Relaxed structures from a DFT study of these cases:
- a Si dangling bond (backed by three O) with added S near the interface of SiO2 on Si(110)
- a Si dangling bond (backed by three O) near the interface of SiO2 on Si(110)

They can include metastable forms and reference structures, such as a clean host or a free molecule. Learned potentials proposed many of the starting structures, and made any amorphous part.

A periodic cell (H5O73SSi152, charge -1), relaxed in HSE06:
231
Lattice="10.8886 0 0 0 11.5491 0 -0.1241 0.8352 31.0585" pbc="T T T"
Si 1.521 4.07 0.557
Si 1.531 0.303 0.66
Si 7.937 2.146 0.678
Si 2.859 6.013 0.739
Si 7.956 6.091 0.658
Si 1.458 7.883 0.666
Si 2.743 9.852 0.737
Si 6.623 0.205 0.849
Si 2.922 2.191 0.811
Si 8.065 9.923 0.792
Si 6.692 4.127 0.876
Si 6.673 8.032 0.867
Si 0.022 4.102 2.448
Si 0.015 0.281 2.515
Si 9.507 2.183 2.474
Si 9.523 6.035 2.46
Si -0.001 7.952 2.543
Si 9.534 9.895 2.619
Si 4.078 6.033 2.742
Si 3.998 9.877 2.726
Si 5.351 0.241 2.786
Si 4.073 2.206 2.823
Si 5.418 4.119 2.808
Si 5.385 7.991 2.798
Si 1.297 0.273 4.521
Si 8.189 2.186 4.475
Si 1.289 4.12 4.48
Si 8.197 6.038 4.467
Si 1.298 7.958 4.53
Si 6.825 0.26 4.591
Si 2.638 2.2 4.633
Si 6.848 4.116 4.619
Si 2.653 6.038 4.582
Si 6.836 7.963 4.612
Si 2.636 9.889 4.601
Si 8.189 9.891 4.562
Si 9.505 2.19 6.432
Si 10.853 4.121 6.429
Si 9.503 6.046 6.432
Si 5.427 0.269 6.484
Si 10.86 0.269 6.465
Si 4.062 2.197 6.5
Si 5.436 4.119 6.498
Si 4.062 6.038 6.473
Si 5.429 7.964 6.499
Si 10.86 7.964 6.471
Si 4.06 9.891 6.481
Si 9.512 9.891 6.494
Si 1.351 0.269 8.381
Si 6.777 0.27 8.403
Si 2.706 2.197 8.41
Si 8.138 2.195 8.356
Si 1.343 4.12 8.352
Si 6.781 4.12 8.414
Si 2.709 6.043 8.392
Si 8.135 6.048 8.357
Si 1.351 7.967 8.385
Si 6.774 7.97 8.424
Si 2.712 9.892 8.41
Si 8.136 9.893 8.4
Si 4.06 2.197 10.327
Si 9.509 2.194 10.269
Si -0.025 4.126 10.269
Si 5.421 4.123 10.33
Si 4.064 6.049 10.314
Si 9.506 6.053 10.269
Si -0.013 7.971 10.308
Si 4.061 9.894 10.341
Si 9.513 9.892 10.305
Si -0.019 11.818 10.299
Si 5.419 11.819 10.321
Si 5.424 7.974 10.352
Si 2.68 2.198 12.226
Si 8.145 2.193 12.187
Si 1.333 4.133 12.194
Si 6.794 4.126 12.234
Si 2.701 6.054 12.222
Si 8.151 6.056 12.193
Si 1.338 7.977 12.246
Si 8.165 9.896 12.229
Si 1.333 11.813 12.231
Si 6.794 11.809 12.223
Si 6.792 7.985 12.274
Si 2.701 9.898 12.267
Si 4.075 2.184 14.109
Si 9.525 2.191 14.081
Si -0.025 4.125 14.109
Si 5.414 4.115 14.14
Si 4.09 6.073 14.118
Si 9.504 6.064 14.105
Si 5.42 11.821 14.13
Si -0.015 7.978 14.18
Si 5.424 7.999 14.207
Si 4.041 9.903 14.215
Si 9.503 9.892 14.164
Si -0.017 11.816 14.159
Si 1.47 4.108 15.926
Si 2.784 2.169 16.049
Si 8.209 2.198 16.003
Si 6.788 4.096 16.041
Si 2.721 6.071 16.006
Si 8.065 6.058 15.957
Si 8.081 9.911 16.043
Si 6.782 11.854 16.035
Si 1.304 7.971 16.144
Si 1.339 11.854 16.092
Si 6.705 7.995 16.196
Si 2.676 9.9 16.168
Si 0.17 4.197 17.812
Si 9.499 5.942 17.764
Si 9.641 2.33 17.891
Si 4.033 5.988 17.944
Si 9.431 9.982 17.939
Si 4.132 2.186 17.992
Si 5.465 4.115 18.001
Si 10.67 7.965 17.978
Si -0.027 11.831 18.027
Si 5.462 11.798 17.983
Si 5.277 7.943 18.171
Si 3.987 9.983 18.162
O 8.589 2.768 19.078
O 8.584 5.516 19.07
H 3.221 2.192 19.172
O 0.99 4.339 19.243
O 3.066 5.954 19.265
O 8.573 10.143 19.333
O 6.449 11.713 19.286
O 6.384 4.135 19.372
O 0.867 11.622 19.391
O 3.125 10.309 19.537
O 6.043 7.657 19.609
Si 7.972 4.143 19.68
Si 1.888 5.329 20.166
Si 7.454 10.88 20.241
Si 0.263 7.915 20.266
Si 1.758 10.664 20.357
O 1.014 6.555 20.742
O 1.053 9.256 20.698
H 9.831 7.942 20.915
O 6.689 9.705 21.029
Si 6.121 8.201 21.134
O 8.367 4.128 21.212
O 8.08 11.943 21.269
O 2.496 4.506 21.388
O 4.661 8.276 21.834
O 1.912 11.415 21.76
O 7.006 7.215 22.075
O 3.015 2.08 22.259
O 4.925 3.905 22.27
Si 3.33 3.649 22.449
Si 8.734 4.581 22.701
Si 7.685 0.805 22.803
O 6.581 1.976 22.791
O 9.184 6.14 22.796
Si 2.063 0.967 22.942
O 9.952 3.691 23.244
Si 6.054 3.395 23.339
Si 8.1 7.245 23.297
O 0.686 1.655 23.436
O 7.073 11.038 23.436
O 7.34 4.364 23.5
Si 4.493 8.362 23.45
O 8.461 8.811 23.495
O 9.021 1.255 23.558
O 3.301 9.356 23.838
Si 10.19 2.264 23.979
O 2.879 4.011 23.965
O 4.056 6.887 23.984
O 5.892 8.848 24.1
O 2.751 11.85 24.242
Si 7.285 9.692 24.256
O 5.295 3.423 24.763
O 7.797 6.777 24.837
H 0.568 9.268 24.778
O 0.955 10.14 24.828
Si 2.558 10.366 24.862
Si 3.819 3.799 25.278
Si 3.481 6.681 25.488
O 1.878 6.952 25.548
O 10.118 2.53 25.58
O 7.681 9.934 25.782
S 5.962 0.931 26.046
O 3.832 5.215 26.05
O 10.219 7.152 25.973
O 9.044 4.861 26.149
Si 8.755 6.449 26.099
O 3.191 2.688 26.244
O 4.216 7.751 26.404
O 3.147 10.155 26.362
Si 0.764 7.058 26.712
Si 9.479 3.43 26.762
Si 6.711 10.826 26.817
Si 4.153 9.168 27.166
O 5.624 9.708 27.307
O 8.058 7.014 27.439
O 8.196 2.796 27.506
O 1.416 1.316 27.619
O 1.024 8.361 27.619
Si 2.684 2.304 27.709
O 0.907 5.829 27.727
O 10.545 3.618 27.97
O 7.558 10.953 28.222
O 9.938 12.044 28.413
O 2.227 3.667 28.474
O 9.739 9.447 28.538
O 3.77 1.547 28.633
Si 0.847 4.49 28.599
O 3.748 8.753 28.698
Si 7.51 3.347 28.849
O 7.481 4.947 28.824
Si 7.404 6.539 28.823
Si 0.413 9.196 28.843
Si 0.607 12.124 28.791
O 5.87 7.04 28.94
Si 8.969 10.831 28.888
O 5.973 2.915 28.99
O 1.18 10.617 28.964
Si 4.824 2.08 29.717
Si 4.726 7.916 29.677
O 8.277 7.036 30.116
O 0.741 1.328 30.223
O 8.356 2.891 30.174
O 0.604 4.848 30.164
O 0.558 8.479 30.289
O 3.779 6.908 30.527
O 8.868 10.879 30.511
O 5.511 0.897 30.584
O 5.479 8.941 30.678
H 3.576 10.704 30.67
O 4.006 3.027 30.754
H 5.592 5.004 30.823

A periodic cell (H5O73SSi152, net moment 1 μB), relaxed in HSE06:
231
Lattice="10.8886 0 0 0 11.5491 0 -0.1241 0.8352 31.0585" pbc="T T T"
Si 1.538 4.084 0.557
Si 1.528 0.307 0.663
Si 7.948 2.166 0.693
Si 2.884 6.028 0.726
Si 7.969 6.1 0.663
Si 1.474 7.889 0.696
Si 2.922 2.195 0.811
Si 2.75 9.863 0.751
Si 8.072 9.928 0.826
Si 6.639 0.218 0.857
Si 6.695 4.141 0.883
Si 6.684 8.04 0.882
Si 0.037 4.114 2.449
Si 0.022 0.29 2.522
Si 9.52 2.196 2.482
Si 9.531 6.041 2.467
Si 0.007 7.957 2.558
Si 9.55 9.903 2.637
Si 4.088 6.036 2.737
Si 4.009 9.883 2.734
Si 5.361 0.247 2.789
Si 4.077 2.209 2.82
Si 5.422 4.122 2.814
Si 5.39 7.993 2.803
Si 1.305 0.278 4.526
Si 8.197 2.191 4.481
Si 1.297 4.125 4.484
Si 8.203 6.04 4.472
Si 1.307 7.962 4.541
Si 6.833 0.266 4.596
Si 2.646 2.204 4.634
Si 6.854 4.119 4.624
Si 2.66 6.041 4.579
Si 6.843 7.966 4.617
Si 2.643 9.894 4.606
Si 8.193 9.894 4.572
Si 9.511 2.192 6.438
Si 10.858 4.122 6.432
Si 9.508 6.047 6.436
Si -0.024 0.271 6.468
Si 5.432 0.272 6.488
Si 4.067 2.199 6.503
Si 5.44 4.12 6.502
Si 4.067 6.039 6.473
Si -0.024 7.965 6.478
Si 5.433 7.965 6.501
Si 4.066 9.893 6.486
Si 9.518 9.893 6.501
Si 1.355 0.268 8.383
Si 6.781 0.269 8.408
Si 2.709 2.196 8.411
Si 8.14 2.194 8.359
Si 1.347 4.119 8.355
Si 6.784 4.119 8.417
Si 2.712 6.042 8.392
Si 8.138 6.047 8.36
Si 1.355 7.966 8.391
Si 6.778 7.968 8.426
Si 2.714 9.891 8.412
Si 8.138 9.892 8.404
Si 4.062 2.193 10.329
Si 9.51 2.19 10.272
Si -0.024 4.122 10.271
Si 5.421 4.119 10.33
Si 4.066 6.044 10.315
Si 9.508 6.048 10.273
Si -0.012 7.967 10.311
Si 4.064 9.89 10.343
Si 9.515 9.888 10.308
Si -0.018 11.814 10.299
Si 5.42 11.816 10.324
Si 5.425 7.969 10.351
Si 2.679 2.191 12.227
Si 8.144 2.188 12.188
Si 1.333 4.126 12.195
Si 6.793 4.12 12.234
Si 2.699 6.047 12.222
Si 8.149 6.049 12.195
Si 1.339 7.97 12.248
Si 8.162 9.889 12.23
Si 1.333 11.807 12.23
Si 6.794 11.803 12.227
Si 6.792 7.977 12.272
Si 2.7 9.892 12.266
Si 4.073 2.175 14.112
Si 9.524 2.183 14.081
Si -0.027 4.116 14.11
Si 5.41 4.106 14.139
Si 4.087 6.063 14.121
Si 9.503 6.054 14.108
Si 5.419 11.813 14.134
Si -0.019 7.969 14.18
Si 5.419 7.989 14.2
Si 4.039 9.895 14.213
Si 9.502 9.883 14.163
Si -0.021 11.807 14.155
Si 1.467 4.096 15.928
Si 8.206 2.188 16.002
Si 6.786 4.085 16.036
Si 8.063 6.048 15.961
Si 2.717 6.058 16.011
Si 8.075 9.899 16.04
Si 6.78 11.845 16.042
Si 2.777 2.155 16.05
Si 1.301 7.958 16.142
Si 1.332 11.84 16.088
Si 6.701 7.983 16.184
Si 2.669 9.888 16.161
Si 0.166 4.185 17.812
Si 9.495 5.929 17.771
Si 9.637 2.317 17.888
Si 4.03 5.969 17.947
Si 9.418 9.962 17.937
Si 4.127 2.173 17.991
Si 5.462 4.099 17.992
Si 10.668 7.953 17.978
Si -0.041 11.816 18.018
Si 5.454 11.783 17.986
Si 5.272 7.93 18.15
Si 3.979 9.969 18.152
O 8.592 2.745 19.09
O 8.592 5.497 19.088
H 3.221 2.184 19.177
O 0.98 4.333 19.248
O 3.085 5.92 19.288
O 8.548 10.105 19.334
O 6.421 11.683 19.312
O 6.38 4.118 19.369
O 0.854 11.61 19.384
O 3.118 10.291 19.533
O 6.065 7.654 19.585
Si 7.967 4.122 19.673
Si 1.883 5.317 20.168
Si 7.434 10.839 20.239
Si 0.267 7.91 20.26
Si 1.75 10.654 20.34
O 1.025 6.554 20.746
O 1.046 9.254 20.714
H 9.836 7.929 20.915
Si 6.113 8.169 21.11
O 6.682 9.679 21.074
O 8.333 4.097 21.22
O 8.07 11.888 21.287
O 2.46 4.484 21.407
O 1.909 11.429 21.739
O 4.642 8.225 21.797
O 6.981 7.184 22.077
O 3.04 2.074 22.323
O 4.91 3.93 22.277
Si 3.316 3.657 22.465
Si 8.723 4.573 22.689
Si 7.682 0.809 22.787
O 6.58 1.983 22.784
O 9.185 6.13 22.776
Si 2.05 0.956 22.934
O 9.939 3.69 23.249
Si 6.049 3.408 23.316
Si 8.101 7.233 23.265
O 0.683 1.657 23.443
Si 4.466 8.326 23.402
O 8.436 8.821 23.427
O 7.332 4.373 23.512
O 7.017 11.104 23.525
O 9.016 1.249 23.553
O 3.25 9.293 23.787
Si 10.184 2.264 23.975
O 2.886 4.035 23.989
O 4.092 6.857 23.99
O 5.851 8.871 24.054
Si 7.257 9.672 24.181
O 2.697 11.783 24.236
H 0.47 9.174 24.578
O 0.847 10.045 24.692
O 5.293 3.344 24.75
O 7.833 6.811 24.827
Si 2.443 10.279 24.781
Si 3.835 3.792 25.284
Si 3.54 6.672 25.503
O 10.096 2.522 25.581
O 1.94 6.949 25.577
O 7.658 9.881 25.731
O 10.261 7.153 25.953
O 3.904 5.206 26.063
Si 8.789 6.466 26.091
S 6.471 1.169 26.16
O 3.235 2.659 26.249
O 9.053 4.873 26.156
O 2.979 10.073 26.303
O 4.288 7.773 26.391
Si 0.797 7.044 26.713
Si 9.488 3.44 26.764
Si 6.825 10.769 26.81
Si 4.086 9.204 27.1
O 5.44 10.029 27.053
O 8.097 7.044 27.429
O 8.188 2.807 27.511
O 1.423 1.301 27.619
O 1.056 8.324 27.65
Si 2.692 2.29 27.713
O 0.91 5.791 27.697
O 10.542 3.599 27.98
O 7.573 10.831 28.229
O 9.929 12.007 28.403
O 2.232 3.651 28.464
O 3.811 1.534 28.603
Si 0.851 4.475 28.603
O 9.761 9.406 28.55
O 3.83 8.841 28.66
O 7.461 4.975 28.781
Si 7.425 6.571 28.813
Si 0.606 12.109 28.791
Si 7.51 3.384 28.866
O 5.901 7.111 28.897
Si 0.44 9.169 28.864
O 1.184 10.604 28.95
Si 9.003 10.782 28.923
O 5.981 2.909 28.965
Si 4.832 2.084 29.721
Si 4.755 7.963 29.666
O 8.291 7.039 30.112
O 0.731 1.313 30.217
O 8.363 2.933 30.175
O 0.617 4.85 30.158
O 0.576 8.475 30.311
O 3.778 6.964 30.482
O 8.863 10.865 30.522
O 5.541 0.907 30.572
O 3.996 3.026 30.733
O 5.513 8.975 30.668
H 3.572 10.713 30.672
H 5.607 5.014 30.815
